GaTlSSe in R3m
functional: DFT-PBE
volume: 24 Å³ per atom